Calculated properties

compound, space group, theory, remark, result
Cu2GaAlTe4, I-42m, r2SCAN with spin–orbit coupling, "The undoped crystal's own electrons and holes change the coefficient by 10 μV/K or more up to 10¹⁸ per cm³ at 600 K and up to 10¹⁹ at 900 K, and the second set's often at heavier doping and lower temperature too. Those values, of which some even have their sign reversed, hang on the gap, and on giving electrons and holes the same relaxation time. r2SCAN usually makes a gap too narrow. HSE06 gives these bands a gap of 0.88 eV", intrinsic thermopower at 300 K -254 μV K⁻¹; intrinsic thermopower at 600 K -154 μV K⁻¹; intrinsic thermopower at 900 K -110 μV K⁻¹
HgAs₂, #164, r2SCAN with spin–orbit coupling, "The undoped crystal's own electrons and holes change the coefficient by 10 μV/K or more up to 10¹⁸ per cm³ at 300 K, up to 10¹⁹ at 600 K and up to 10²⁰ at 900 K, and the second set's often at heavier doping and lower temperature too. Those values, of which some even have their sign reversed, hang on the gap, and on giving electrons and holes the same relaxation time. r2SCAN usually makes a gap too narrow. HSE06 gives these bands a gap of 0.26 eV", intrinsic thermopower at 300 K -54 μV K⁻¹; intrinsic thermopower at 600 K -68 μV K⁻¹; intrinsic thermopower at 900 K -78 μV K⁻¹
GeSi₂As₃, #12, HSE06 with spin–orbit coupling, -, intrinsic thermopower at 600 K -194 μV K⁻¹; intrinsic thermopower at 900 K -123 μV K⁻¹
HgZn₃O₄, #31, r2SCAN with spin–orbit coupling, "The undoped crystal's own electrons and holes change the coefficient by 10 μV/K or more up to 10¹⁹ per cm³ at 300 K, up to 10²⁰ at 600 K and up to 10²⁰ at 900 K, and the second set's often at heavier doping and lower temperature too. Those values, of which some even have their sign reversed, hang on the gap, and on giving electrons and holes the same relaxation time. r2SCAN usually makes a gap too narrow. HSE06 gives these bands a gap of 1.22 eV", intrinsic c-axis thermopower at 300 K -158 μV K⁻¹; intrinsic c-axis thermopower at 600 K -116 μV K⁻¹; intrinsic c-axis thermopower at 900 K -102 μV K⁻¹